HSE06 on r²SCAN geometries gives an O atom (bonded to 1 In and 2 Ga; 2.70 Å from the defect) at an O vacancy holding two H (charge 0; as two H on metals; the missing O was bonded to 1 In, 1 Ga and 1 Zn; nearest metals Ga at 1.9 Å, Zn at 2.3 Å, In at 2.5 Å, Ga at 2.8 Å and Ga at 3.1 Å) in a-InGaZnO4 (remark: such values missed their lab check; a learned potential made the glass; includes a lasting rearrangement of the glass) a NQCC C_Q for ¹⁷O of 5.36 MHz.